Calculated properties

AlB2-type B$_2$Sc, +2% uniaxial strain along [11-20], other dimensions held
functional: SevenNet-l3i5 (machine-learned potential)
wavenumber of the lowest-lying optical phonon at the Brillouin zone centre (negative if imaginary): 341.5 1/cm

CdS [P63mc], on the lattice of CdSe
functional: Stillinger-Weber (force field)
wavenumber of the lowest-lying optical phonon at the Brillouin zone centre (negative if imaginary): 90.84 1/cm

CrB-type SrSi [Cmcm]
functional: PET-OMat-S (machine-learned potential)
wavenumber of the lowest-lying optical phonon at the Brillouin zone centre (negative if imaginary): 105.0 1/cm

Si$_2$Ti [No. 225]
functional: GGA-PBE
wavenumber of the lowest-lying optical phonon at the Brillouin zone centre (negative if imaginary): 183.2 1/cm

Li$_2$N$_2$Zr [No. 164]
functional: GGA-PBE
wavenumber of the lowest-lying optical phonon at the Brillouin zone centre (negative if imaginary): 191.0 1/cm
direction-averaged optical dielectric constant: 7.639
polarization-averaged long-wavelength refractive index: 2.764
linear birefringence (e-ray index minus o-ray index): -0.618

ordered PbS$_{0.5}$Se$_{0.5}$ [No. 166]
functional: GGA-PBEsol
wavenumber of the lowest-lying optical phonon at the Brillouin zone centre (negative if imaginary): 50.81 1/cm

Mg2ZnO3 [P-3m1], -1.2% uniaxial strain along [0001]
functional: GGA-PBE
wavenumber of the lowest-lying optical phonon at the Brillouin zone centre (negative if imaginary): 135.8 1/cm
direction-averaged optical dielectric constant: 3.728
polarization-averaged long-wavelength refractive index: 1.931
linear birefringence (e-ray index minus o-ray index): -0.026

Zr3GeO8 [Immm]
functional: GGA-PBE
wavenumber of the lowest-lying optical phonon at the Brillouin zone centre (negative if imaginary): 57.94 1/cm

LaH2F [P4/mmm]
functional: GGA-PBE
wavenumber of the lowest-lying optical phonon at the Brillouin zone centre (negative if imaginary): -266.4 1/cm

TiTaSi2 [Pm]
functional: PET-MAD-S 1.6 (machine-learned potential)
wavenumber of the lowest-lying optical phonon at the Brillouin zone centre (negative if imaginary): -95.44 1/cm

marcasite-type As$_2$Ru, -0.75% uniaxial strain along [010]
functional: r²SCAN
wavenumber of the lowest-lying optical phonon at the Brillouin zone centre (negative if imaginary): 134.4 1/cm

1T-TiSe2 [P-3m1], +1% biaxial strain in the (0001) plane
functional: PBE+D3(BJ)
wavenumber of the lowest-lying optical phonon at the Brillouin zone centre (negative if imaginary): 140.3 1/cm

zinc-blende AsIn, +2.25% shear strain between [001] and [110]
functional: GGA-PBEsol
wavenumber of the lowest-lying optical phonon at the Brillouin zone centre (negative if imaginary): 207.7 1/cm

B3 AlP, +2.4% uniaxial strain along [110]
functional: PET-OMat-S+D3(BJ) (machine-learned potential)
wavenumber of the lowest-lying optical phonon at the Brillouin zone centre (negative if imaginary): 434.4 1/cm

ordered In$_{0.5}$Sc$_{0.5}$N [No. 156]
functional: PET-MAD-S 1.6 (machine-learned potential)
wavenumber of the lowest-lying optical phonon at the Brillouin zone centre (negative if imaginary): 128.6 1/cm

ordered W$_{0.5}$Mo$_{0.5}$Se$_2$, freestanding sheet, +1.5% uniaxial strain in its plane, at right angles to a shortest lattice vector, other dimensions held
functional: Stillinger-Weber (force field)
wavenumber of the lowest-lying optical phonon at the Brillouin zone centre (negative if imaginary): 120.7 1/cm